First-principles data

Formula  Space group  Theory  Result
monoclinic Ti₆Ni₅Pd  C2/m, no. 12  r²SCAN  average atomic basin volume of titanium from Bader analysis 10.3 Å^3; average atomic basin volume of nickel from Bader analysis 16.5 Å^3; average atomic basin volume of palladium from Bader analysis 20.2 Å^3
monoclinic NaNi₂Mo₂O₁₀H₃  C2/m, no. 12  r2SCAN+U  average atomic basin volume of sodium from Bader analysis 8.6 Å^3; average atomic basin volume of nickel from Bader analysis 8.9 Å^3; average atomic basin volume of molybdenum from Bader analysis 10.5 Å^3; average atomic basin volume of oxygen from Bader analysis 14.6 Å^3; average atomic basin volume of hydrogen from Bader analysis 1.5 Å^3
rhombohedral Cs₂CaPd₃F₁₂  R3̄m, no. 166  r²SCAN  average atomic basin volume of cesium from Bader analysis 40.5 Å^3; average atomic basin volume of calcium from Bader analysis 12.0 Å^3; average atomic basin volume of palladium from Bader analysis 13.0 Å^3; average atomic basin volume of fluorine from Bader analysis 15.7 Å^3
HgCdI4  P-4m2  r2SCAN+rVV10  average atomic basin volume of mercury from Bader analysis 28.0 Å^3; average atomic basin volume of cadmium from Bader analysis 23.0 Å^3; average atomic basin volume of iodine from Bader analysis 47.9 Å^3
zincblende CrN  -  r²SCAN  average atomic basin volume of chromium from Bader analysis 9.2 Å^3; average atomic basin volume of nitrogen from Bader analysis 11.9 Å^3
monoclinic Na₃Cd₂PaS₆  C2/m, no. 12  r²SCAN  average atomic basin volume of sodium from Bader analysis 9.2 Å^3; average atomic basin volume of cadmium from Bader analysis 16.7 Å^3; average atomic basin volume of protactinium from Bader analysis 18.4 Å^3; average atomic basin volume of sulfur from Bader analysis 30.4 Å^3
tetragonal BaRhN  P4₂/mmc, no. 131  r²SCAN  average atomic basin volume of barium from Bader analysis 24.5 Å^3; average atomic basin volume of rhodium from Bader analysis 24.4 Å^3; average atomic basin volume of nitrogen from Bader analysis 12.9 Å^3
cubic CaMgZnIn  F4̄3m, no. 216  r²SCAN  average atomic basin volume of calcium from Bader analysis 14.2 Å^3; average atomic basin volume of magnesium from Bader analysis 8.1 Å^3; average atomic basin volume of zinc from Bader analysis 29.2 Å^3; average atomic basin volume of indium from Bader analysis 39.2 Å^3
cubic Dy₂(CO₃)₃  I2₁3, no. 199  r²SCAN  average atomic basin volume of dysprosium from Bader analysis 13.4 Å^3; average atomic basin volume of carbon from Bader analysis 3.3 Å^3; average atomic basin volume of oxygen from Bader analysis 15.0 Å^3
rhombohedral Zn₂Ga₅  R3̄m, no. 166  r²SCAN  average atomic basin volume of zinc from Bader analysis 15.5 Å^3; average atomic basin volume of gallium from Bader analysis 19.0 Å^3
trigonal MgScInI₆  P312, no. 149  r2SCAN+rVV10  average atomic basin volume of magnesium from Bader analysis 6.5 Å^3; average atomic basin volume of scandium from Bader analysis 11.5 Å^3; average atomic basin volume of indium from Bader analysis 31.2 Å^3; average atomic basin volume of iodine from Bader analysis 49.9 Å^3
orthorhombic Ca₂CuIrN₂  Pmmm, no. 47  r²SCAN  average atomic basin volume of calcium from Bader analysis 12.7 Å^3; average atomic basin volume of copper from Bader analysis 17.6 Å^3; average atomic basin volume of iridium from Bader analysis 25.4 Å^3; average atomic basin volume of nitrogen from Bader analysis 13.7 Å^3
monoclinic C₃H₃BrN₂  P2₁/c, no. 14  r2SCAN+rVV10  average atomic basin volume of carbon from Bader analysis 9.3 Å^3; average atomic basin volume of hydrogen from Bader analysis 4.9 Å^3; average atomic basin volume of nitrogen from Bader analysis 15.5 Å^3; average atomic basin volume of bromine from Bader analysis 36.2 Å^3
monoclinic RbKAgH₃  P2₁/m, no. 11  r²SCAN  average atomic basin volume of rubidium from Bader analysis 32.0 Å^3; average atomic basin volume of potassium from Bader analysis 23.1 Å^3; average atomic basin volume of silver from Bader analysis 35.6 Å^3; average atomic basin volume of hydrogen from Bader analysis 15.6 Å^3
tetragonal HfTiPd₂Cu₂In₂  P4̄m2, no. 115  r²SCAN  average atomic basin volume of hafnium from Bader analysis 13.9 Å^3; average atomic basin volume of titanium from Bader analysis 10.8 Å^3; average atomic basin volume of palladium from Bader analysis 20.0 Å^3; average atomic basin volume of copper from Bader analysis 15.2 Å^3; average atomic basin volume of indium from Bader analysis 17.5 Å^3
monoclinic Au(SeH)Se  C2/m, no. 12  r2SCAN+rVV10  average atomic basin volume of gold from Bader analysis 23.4 Å^3; average atomic basin volume of hydrogen from Bader analysis 5.6 Å^3; average atomic basin volume of selenium from Bader analysis 26.1 Å^3
MnZn15  P-6m2  r²SCAN  average atomic basin volume of manganese from Bader analysis 13.0 Å^3; average atomic basin volume of zinc from Bader analysis 14.1 Å^3
monoclinic SrMn(AsO₄)₂  C2/m, no. 12  r2SCAN+U  average atomic basin volume of strontium from Bader analysis 17.8 Å^3; average atomic basin volume of manganese from Bader analysis 6.5 Å^3; average atomic basin volume of arsenic from Bader analysis 7.8 Å^3; average atomic basin volume of oxygen from Bader analysis 14.6 Å^3
Y4Pd2Ag  R-3m  r²SCAN  average atomic basin volume of yttrium from Bader analysis 18.2 Å^3; average atomic basin volume of palladium from Bader analysis 36.2 Å^3; average atomic basin volume of silver from Bader analysis 27.2 Å^3
rhombohedral CaMg₂Au₂Ga₂  R3̄m, no. 166  r²SCAN  average atomic basin volume of calcium from Bader analysis 14.6 Å^3; average atomic basin volume of magnesium from Bader analysis 6.8 Å^3; average atomic basin volume of gold from Bader analysis 35.8 Å^3; average atomic basin volume of gallium from Bader analysis 22.1 Å^3
tetragonal LaPd₆In  P4/mmm, no. 123  r²SCAN  average atomic basin volume of lanthanum from Bader analysis 18.0 Å^3; average atomic basin volume of palladium from Bader analysis 17.6 Å^3; average atomic basin volume of indium from Bader analysis 14.9 Å^3
orthorhombic CaNiSn  Pnma, no. 62  r²SCAN  average atomic basin volume of calcium from Bader analysis 14.0 Å^3; average atomic basin volume of nickel from Bader analysis 20.1 Å^3; average atomic basin volume of tin from Bader analysis 28.3 Å^3
Na2LiCoF6  I4/m  r2SCAN+U  average atomic basin volume of sodium from Bader analysis 8.4 Å^3; average atomic basin volume of lithium from Bader analysis 2.8 Å^3; average atomic basin volume of cobalt from Bader analysis 6.8 Å^3; average atomic basin volume of fluorine from Bader analysis 13.1 Å^3
tetragonal La₂Pd₃AuGe₄  P4̄m2, no. 115  r²SCAN  average atomic basin volume of lanthanum from Bader analysis 21.8 Å^3; average atomic basin volume of palladium from Bader analysis 20.2 Å^3; average atomic basin volume of gold from Bader analysis 22.6 Å^3; average atomic basin volume of germanium from Bader analysis 17.8 Å^3
tetragonal La₂Pt₃CuSn₄  P4̄m2, no. 115  r²SCAN  average atomic basin volume of lanthanum from Bader analysis 23.0 Å^3; average atomic basin volume of platinum from Bader analysis 26.2 Å^3; average atomic basin volume of copper from Bader analysis 16.7 Å^3; average atomic basin volume of tin from Bader analysis 20.9 Å^3
tetragonal Cr₃NiIr₄  I4/mmm, no. 139  r²SCAN  average atomic basin volume of chromium from Bader analysis 9.3 Å^3; average atomic basin volume of nickel from Bader analysis 10.2 Å^3; average atomic basin volume of iridium from Bader analysis 17.0 Å^3
D024 HfPd3  P63/mmc  r²SCAN  average atomic basin volume of hafnium from Bader analysis 12.4 Å^3; average atomic basin volume of palladium from Bader analysis 16.9 Å^3
tetragonal La₂Ir₃AuGe₄  P4̄m2, no. 115  r²SCAN  average atomic basin volume of lanthanum from Bader analysis 20.7 Å^3; average atomic basin volume of iridium from Bader analysis 22.8 Å^3; average atomic basin volume of gold from Bader analysis 21.5 Å^3; average atomic basin volume of germanium from Bader analysis 15.4 Å^3
Y2Ni4GeSi3  P-4m2  r²SCAN  average atomic basin volume of yttrium from Bader analysis 14.3 Å^3; average atomic basin volume of nickel from Bader analysis 14.6 Å^3; average atomic basin volume of germanium from Bader analysis 15.9 Å^3; average atomic basin volume of silicon from Bader analysis 15.5 Å^3
hexagonal Zr₆GeP₂  P6̄2m, no. 189  r²SCAN  average atomic basin volume of zirconium from Bader analysis 17.1 Å^3; average atomic basin volume of germanium from Bader analysis 22.8 Å^3; average atomic basin volume of phosphorus from Bader analysis 24.0 Å^3
CaY2Zn  P4/mmm  r²SCAN  average atomic basin volume of calcium from Bader analysis 20.6 Å^3; average atomic basin volume of yttrium from Bader analysis 32.8 Å^3; average atomic basin volume of zinc from Bader analysis 35.0 Å^3
monoclinic C₁₂H₁₆Br₂N₂Na₂O₇S₂  C2, no. 5  r2SCAN+rVV10  average atomic basin volume of sodium from Bader analysis 8.6 Å^3; average atomic basin volume of carbon from Bader analysis 11.4 Å^3; average atomic basin volume of oxygen from Bader analysis 18.3 Å^3; average atomic basin volume of nitrogen from Bader analysis 14.6 Å^3; average atomic basin volume of hydrogen from Bader analysis 4.9 Å^3; average atomic basin volume of sulfur from Bader analysis 5.5 Å^3